DFT results

According to r2SCAN, FeNi15Al4 (P4/mmm) has a nearest-neighbour Fe–Ni distance of 2.47 Å, a shortest Ni–Ni distance of 2.47 Å and a nearest-neighbour Ni–Al distance of 2.49 Å.
According to r2SCAN, Ga3Gd5 (P4/ncc, tetragonal) has an imaginary dielectric function ε_2 (interband only) at 0.5 eV of 49, an imaginary dielectric function ε_2 (interband only) at 0.75 eV of 44, an imaginary dielectric function ε_2 (interband only) at 1 eV of 39, an imaginary dielectric function ε_2 (interband only) at 1.25 eV of 32, an imaginary dielectric function ε_2 (interband only) at 1.5 eV of 25 and an imaginary dielectric function ε_2 (interband only) at 2 eV of 14.
At the r2SCAN shifted to the HSE06 gap level, InLa9Ge3S21 (R3, rhombohedral) shows a long-wavelength limit of the optical refractive index n_∞ of 2.52, an optical permittivity ε_opt of 6.33, a 589 nm refractive index of 2.67, a birefringence Δn at long wavelengths of 0.007, a double refraction for 589 nm light of 0.009 and an Abbe number V_d of 13.
According to r2SCAN, Al3InPt4Sr2 (P-4m2, tetragonal) has a hyperbolic spectral bandwidth Δ(ħω) of 0.00 eV and an average interband dielectric loss factor ε″ over the 800–2500 nm band of 40.
At the r2SCAN level, Al4Ir3NiLa2 (P-4m2, tetragonal) shows a La 5d projected DOS at the Fermi level (states/eV per La atom) of 0.68, a La 4f projected DOS at the Fermi level (states/eV per La atom) of 0.084, a Ni 3d projected DOS at the Fermi level (states/eV per Ni atom) of 0.47, an Ir 5d projected DOS at the Fermi level (states/eV per Ir atom) of 0.42 and an Al 3p projected DOS at the Fermi level (states/eV per Al atom) of 0.43.
At the r2SCAN+rVV10 level, CaMg2SnCl8 (P2/m) shows a 5s orbital population per Sn atom (occupied states) of 2.0, a Sn 5s-band center vs. VBM (occupied states) of -4.50 eV, a 5p orbital population per Sn atom (occupied states) of 1.3, a 3p orbital population per Cl atom (occupied states) of 5.7 and a Cl 3p-band center vs. VBM (occupied states) of -2.86 eV.
According to r2SCAN, the 193Ir Mössbauer resonance in IrMgY (Pnma, orthorhombic) has an Ir Mössbauer isomer shift with respect to iridium metal of 2.07 mm/s.
According to r2SCAN, Ga3Pt4MnBa2 (P-4m2, tetragonal) has a magnitude of the Mn quadrupole coupling constant of 23.9 MHz and a Mn NQR frequency ν_NQR (highest line) of 7.16 MHz.